1. Co5Al (P4/mmm): DFT-HSE06 (remark: doubtful: it includes the strain energy of another functional's geometry) E_f -0.18 eV/atom
2. Hf4Pt2In5 (P2/m): vdW-DF2 (remark: doubtful: it includes the strain energy of another functional's geometry) E_f -0.20 eV/atom
3. Cu2GeTe3 (copper germanium telluride) (Immm): DFT-PBEsol E_f 0.00 eV/atom [experiment: Cu2GeTe3 (phase not stated): formation enthalpy -92 kJ/mol (298 K, EMF)]
4. Ti2V4MoWSi4 (Cm): DFT-PBEsol E_f -0.31 eV/atom
5. CaMgPH (R-3m): MS-B86bl (remark: doubtful: it includes the strain energy of another functional's geometry) E_f -0.81 eV/atom
6. VZrPtSe6 (P3m1): DFT (LDA) (remark: doubtful: it includes the strain energy of another functional's geometry) E_f -0.76 eV/atom
7. MgSn2Bi2 (Cmc21): WC (remark: doubtful: it includes the strain energy of another functional's geometry) E_f -0.06 eV/atom
8. Y6In3O2 (I4/mmm): DFT (LDA) (remark: doubtful: it includes the strain energy of another functional's geometry) E_f -1.51 eV/atom
9. Ga5Al2P3Sb4 (R3m): DFT-PBEsol E_f -0.19 eV/atom
10. KMoOsO6 (P-31m): DFT-r2SCAN E_f -1.67 eV/atom
11. HfWMn4 (P-3m1): DFT-r2SCAN (remark: doubtful: a missing or small moment may come from starting with too little spin, or none) E_f 0.15 eV/atom
12. LaCu3P2 (P-3m1): vdW-DF (remark: doubtful: it includes the strain energy of another functional's geometry) E_f -0.52 eV/atom
13. Mn3Pt4Cu (P4/mmm): DFT-PBEsol (remark: not the ground state) E_f -0.22 eV/atom
14. CdAl2O4 (cadmium aluminate) (P-42m): MACE-MPA-0 (machine-learned potential) E_f -2.50 eV/atom [experiment: CdAl2O4 (cubic): formation enthalpy -1916.9 kJ/mol (298 K)]
15. Hf4Mo (R-3m): PET-OMAD-S (machine-learned potential) E_f 0.03 eV/atom
16. GaAl4Sb2As3 (I-4m2): DFT-PBEsol E_f -0.28 eV/atom
17. Sc2CuO4 (I4/mmm): MACE-MPA-0 (machine-learned potential) E_f -2.66 eV/atom
18. Rb2CuRhF6 (Fm-3m): DFT-PBEsol E_f -2.02 eV/atom
19. Hf6C3N (C2): r²SCAN+SOC (remark: doubtful: it includes the strain energy of another functional's geometry) E_f -1.09 eV/atom
20. LiZn2GaO4 (I-42m): DFT-PBEsol E_f -1.79 eV/atom
21. La2AsN (P4/mmm): DFT-r2SCAN E_f -1.33 eV/atom
22. Hg8Ge (I4/mmm): PET-MAD-S 1.6 (machine-learned potential) E_f 0.15 eV/atom
23. CuAlSe2 (P42/m): PBEsol+D3 (remark: doubtful: it includes the strain energy of another functional's geometry) E_f -0.41 eV/atom
24. ZrNi2Sb (P63/mmc): r²SCAN+rVV10 E_f -0.61 eV/atom
25. Nb3C4 (Immm): DFT-PBEsol E_f 0.22 eV/atom
26. SrMg5 (P6/mmm): DFT-PBEsol E_f -0.05 eV/atom
27. NbSn2PtTe8 (P2/m): vdW-DF2 (remark: doubtful: it includes the strain energy of another functional's geometry) E_f -0.05 eV/atom
28. BaAg2SiSe4 (I-42m): DFT-r2SCAN E_f -0.93 eV/atom
29. KNaCu2TeSe (P-3m1): DFT (LDA) (remark: doubtful: it includes the strain energy of another functional's geometry) E_f -0.55 eV/atom
30. AgAl2Te4 (P-42m): DFT (LDA) E_f -0.30 eV/atom
31. FeCdGa5 (Ama2): DFT-r2SCAN (remark: doubtful: it includes the strain energy of another functional's geometry) E_f 0.12 eV/atom
32. BaSr2CaSb2O (I4mm): DFT-r2SCAN E_f -1.81 eV/atom